Computed values

gas-phase ion-pair formation e⁻ + SnMe3(CH2SiMe3) → SnMe2(CH2SiMe3)⁺ + CH3⁻ + e⁻ by r2SCAN-D4//ωB97X-D3(BJ) (remark: not checked against measurements) -> minimum energy thermochemically required for the reaction at 0 K 8.84 eV
polar dissociation of an isolated SiF2BrI molecule to SiF2Br⁺ and I⁻ by electron impact by B2GP-PLYP-D3(BJ)//ωB97X-D3(BJ) (remark: not checked against measurements) -> minimum energy thermochemically required for the reaction at 0 K 8.67 eV
gas-phase negative ion formation via e⁻ + HCOCl → CHCl + O⁻ by CCSD(T)//ωB97X-D3(BJ) (remark: not checked against measurements; a ground state's spin is unsure; spin-contaminated) -> minimum energy thermochemically required for the reaction at 0 K 6.31 eV
gas-phase dissociative electron attachment e⁻ + TiCpBr → TiBr⁻ + Cp by r2SCAN-D4//ωB97X-D3(BJ) (remark: not checked against measurements) -> minimum energy thermochemically required for the reaction at 0 K 3.52 eV
gas-phase dissociative electron attachment e⁻ + Hf(OiPr) → Hf + OiPr⁻ by B2GP-PLYP-D3(BJ)//ωB97X-D3(BJ) (remark: not checked against measurements; an atom's spin-orbit lowering may be too small) -> minimum energy thermochemically required for the reaction at 0 K 3.65 eV
O⁺ fragment ion production via e⁻ + ReO3Cl → ReO2Cl + O⁺ + 2e⁻ in the gas phase by r2SCAN-D4//ωB97X-D3(BJ) (remark: not checked against measurements) -> minimum energy thermochemically required for the reaction at 0 K 20.09 eV
the gas-phase ion-pair formation e⁻ + Mg(OH)(OMe) → Mg(OH)⁺ + OCH3⁻ + e⁻ by PBE0-D3(BJ)//ωB97X-D3(BJ) (remark: not checked against measurements) -> minimum energy thermochemically required for the reaction at 0 K 9.93 eV
gas-phase ion-pair formation e⁻ + Pd(acac) → Pd⁺ + acac⁻ + e⁻, acac: acetylacetonato by PBE0-D3(BJ)//ωB97X-D3(BJ) (remark: not checked against measurements) -> minimum energy thermochemically required for the reaction at 0 K 8.22 eV
the gas-phase ion-pair formation e⁻ + SeH(NEtMe) → Se(NEtMe)⁺ + H⁻ + e⁻ by PBE0-D3(BJ)//ωB97X-D3(BJ) (remark: not checked against measurements) -> minimum energy thermochemically required for the reaction at 0 K 9.67 eV
dissociative electron attachment to gas-phase BBrI2 yielding BBrI⁻ + I by B2GP-PLYP-D3(BJ)//ωB97X-D3(BJ) (remark: not checked against measurements) -> minimum energy thermochemically required for the reaction at 0 K 1.72 eV
gas-phase electron-impact dissociative ionization e + GeHFCl2 → GeFCl2⁺ + H + 2e by PBE0-D3(BJ)//ωB97X-D3(BJ) (remark: not checked against measurements) -> minimum energy thermochemically required for the reaction at 0 K 12.18 eV
reaction Ru(CO)4(N2)(g) + e⁻ → Ru(CO)4⁻(g) + N2(g) by ωB97M-V//ωB97X-D3(BJ) (remark: not checked against measurements) -> minimum energy thermochemically required for the reaction at 0 K -1.40 eV
gas-phase ion-pair formation e⁻ + RhCp(CO)(NMe3) → RhCp(NMe3)⁻ + CO⁺ + e⁻ by B2GP-PLYP-D3(BJ)//ωB97X-D3(BJ) (remark: not checked against measurements; the double hybrid and the other functionals disagree; a ground state's spin is unsure; spin-contaminated; an electronic state is unsure) -> minimum energy thermochemically required for the reaction at 0 K 17.16 eV
the gas-phase dissociative ionization e⁻ + WBr5 → WBr4⁺ + Br + 2 e⁻ by B2GP-PLYP-D3(BJ)//ωB97X-D3(BJ) (remark: not checked against measurements) -> minimum energy thermochemically required for the reaction at 0 K 9.87 eV
gas-phase dissociative electron attachment e⁻ + PhNHMe → C7H8N⁻ (SMILES C[N]c1ccccc1) + H, parent molecule: N-methylaniline by B2GP-PLYP-D3(BJ)//ωB97X-D3(BJ) (remark: not checked against measurements) -> minimum energy thermochemically required for the reaction at 0 K 2.17 eV
polar dissociation of an isolated WCl5(NH2) molecule to WCl4(NH2)⁺ and Cl⁻ by electron impact by PBE0-D3(BJ)//ωB97X-D3(BJ) (remark: not checked against measurements) -> minimum energy thermochemically required for the reaction at 0 K 6.71 eV
the gas-phase dissociative electron attachment e⁻ + ScFCl2 → ScFCl⁻ + Cl by CCSD(T)//ωB97X-D3(BJ) (remark: not checked against measurements; spin-contaminated) -> minimum energy thermochemically required for the reaction at 0 K 3.94 eV
AuCl⁺ + N2 + 2e⁻ channel in electron ionization of gas-phase AuCl(N2) by PBE0-D3(BJ)//ωB97X-D3(BJ) (remark: not checked against measurements) -> minimum energy thermochemically required for the reaction at 0 K 11.56 eV
gas-phase dissociative ionization e⁻ + ZrF4(NHMe2) → ZrF3(NHMe2) + F⁺ + 2 e⁻ by B2GP-PLYP-D3(BJ)//ωB97X-D3(BJ) (remark: not checked against measurements) -> minimum energy thermochemically required for the reaction at 0 K 24.15 eV
the gas-phase ion-pair formation e⁻ + As(OMe) → As⁻ + OCH3⁺ (rearranged) + e⁻ by CCSD(T)//ωB97X-D3(BJ) (remark: not checked against measurements) -> minimum energy thermochemically required for the reaction at 0 K 9.08 eV
gas-phase dissociative electron attachment e⁻ + AlMe2(iPr) → AlMe(iPr)⁻ + CH3 by ωB97M-V//ωB97X-D3(BJ) (remark: not checked against measurements) -> minimum energy thermochemically required for the reaction at 0 K 2.60 eV
gas-phase dissociative ionization e⁻ + SiCpMe3 → SiMe3 + Cp⁺ + 2 e⁻ by PBE0-D3(BJ)//ωB97X-D3(BJ) (remark: not checked against measurements) -> minimum energy thermochemically required for the reaction at 0 K 11.34 eV
fragmentation of gaseous In(NH2) into In⁻ and NH2 upon electron attachment by PBE0-D3(BJ)//ωB97X-D3(BJ) (remark: not checked against measurements; an atom's spin-orbit lowering may be too small) -> minimum energy thermochemically required for the reaction at 0 K 2.57 eV
gas-phase dissociative electron attachment e⁻ + Ga(acac)3 → Ga(acac)2⁻ (rearranged) + acac, acac: acetylacetonato by B2GP-PLYP-D3(BJ)//ωB97X-D3(BJ) (remark: not checked against measurements) -> minimum energy thermochemically required for the reaction at 0 K 2.66 eV
Cl⁺ fragment ion production via e⁻ + SnCl(NH2)2 → Sn(NH2)2 + Cl⁺ + 2e⁻ in the gas phase by CCSD(T)//ωB97X-D3(BJ) (remark: not checked against measurements) -> minimum energy thermochemically required for the reaction at 0 K 14.90 eV
gas-phase negative ion formation via e⁻ + ZnI2 → ZnI + I⁻ by B2GP-PLYP-D3(BJ)//ωB97X-D3(BJ) (remark: not checked against measurements) -> minimum energy thermochemically required for the reaction at 0 K 0.24 eV
gas-phase dissociative electron attachment e⁻ + TiF4(NHMe2) → TiF3(NHMe2)⁻ + F by B2GP-PLYP-D3(BJ)//ωB97X-D3(BJ) (remark: not checked against measurements; a ground state's spin is unsure) -> minimum energy thermochemically required for the reaction at 0 K 5.57 eV
gas-phase dissociative ionization e⁻ + SnMeBr3 → SnMeBr2 + Br⁺ + 2 e⁻ by ωB97M-V//ωB97X-D3(BJ) (remark: not checked against measurements) -> minimum energy thermochemically required for the reaction at 0 K 14.84 eV
gas-phase dissociative electron attachment e⁻ + CuCp(C2H4) → Cu(C2H4) + Cp⁻ by ωB97M-V//ωB97X-D3(BJ) (remark: not checked against measurements) -> minimum energy thermochemically required for the reaction at 0 K 2.00 eV
gas-phase dissociative electron attachment e⁻ + ZrEtCl → ZrEt + Cl⁻ by B2GP-PLYP-D3(BJ)//ωB97X-D3(BJ) (remark: not checked against measurements; a ground state's spin is unsure) -> minimum energy thermochemically required for the reaction at 0 K 1.82 eV
gas-phase dissociative electron attachment e⁻ + Nb(O)Me3 → NbMe3 + O⁻ by CCSD(T)//ωB97X-D3(BJ) (remark: not checked against measurements; some of this molecule's thresholds have a large triples correction) -> minimum energy thermochemically required for the reaction at 0 K 6.85 eV
the gas-phase ion-pair formation e⁻ + RhClBr → RhBr⁺ + Cl⁻ + e⁻ by B2GP-PLYP-D3(BJ)//ωB97X-D3(BJ) (remark: not checked against measurements) -> minimum energy thermochemically required for the reaction at 0 K 8.13 eV